Calculated properties

Crystal  Symmetry  Method  Result
ScCu2Ga3  Immm  DFT-r2SCAN  occupation n_4p per Ga atom 2.4; centre of gravity of the occupied Ga 4p states with respect to the Fermi energy -3.54 eV
palladium copper silicide Pd₈CuSi₂  Immm  DFT-r2SCAN  unscreened plasma frequency 4.20 eV; rms Fermi velocity ⟨v_F²⟩^(1/2) 5.13 ×10⁵ m/s; ρ0λ product 15.9 ×10⁻¹⁶ Ω m²; smallest intraband plasma frequency 3.97 eV; ħω_p (max) 4.59 eV; ρ × λ (best axis) 14.4 ×10⁻¹⁶ Ω m²
Ba2Sr2PdAu2  C2/m  DFT-r2SCAN  formation energy from the elements -0.61 eV/atom
BaAg2In10  Fmmm  DFT-r2SCAN  shear modulus G 12.5 GPa; E-modulus 34.3 GPa; Poisson's ratio σ 0.37; mass per unit volume 7.33 g cm⁻³; bulk modulus −V(∂P/∂V) 42.1 GPa; AU 1.3
calcium manganese aluminum sulfide Ca₂MnAlS₅  Cmc2₁  DFT-r2SCAN  volume 20.8 A^3/atom
C₂₈H₂₆CuN₄O₁₀  P1̄  r2SCAN+rVV10  effective mass of electrons at an angle of 3° to [110] 36 m_0
barium scandium hafnium selenide Ba₂ScHfSe₆  Fm3̄m  r2SCAN+rVV10  volume 28.1 A^3/atom
Ca₂Pd₄ZnSn₃ intermetallic  P4̄m2  DFT-r2SCAN  formation energy from the elements -0.67 eV/atom
Zn2Sn2Sb3As  C2  DFT-HSE06  theoretical band gap Eg 0.47 eV
La₅P₄Te  Immm  r2SCAN+rVV10  abs. cross section per particle volume (small sphere in water, 400–700 nm) 9.5 μm²/μm³; abs. cross section per particle volume (small sphere in water, 700–1350 nm) 3.1 μm²/μm³
MgHfTi  P4/nmm  DFT-r2SCAN  ρλ along the worst axis 75.1 ×10⁻¹⁶ Ω m²
K₉Y₃Si₁₂O₃₂F₂  P1̄  r2SCAN shifted to the HSE06 gap  direct optical absorption onset E_onset at 1 μm⁻¹ 7.03 eV; theoretical absorption onset energy minus bandgap 0.55 eV; direct optical absorption onset E_onset at 10 μm⁻¹ 8.37 eV; α at 589 nm (direct transitions only) 0.00 per μm; theoretical maximum power conversion efficiency of a 0.5 μm thick solar cell from direct absorption 0.0 %